Computed values

| formula | space group | case | functional | result | experiment |
|---|---|---|---|---|---|
| diamond cubic Si | Fd-3m | (001) surface, 16.3 Å film, hydrogen-capped | HSE06@PBE | computed band gap 1.52 eV | bulk Si (Fd-3m): band gap 1.1 eV (bulk) |
| Bi3SbTe6 | Cm | neutral Bi-on-Te antisite (site 4 of 6), 30-atom cell | PBE+D3(BJ) | computed gap between filled and empty levels 0.000 eV | - |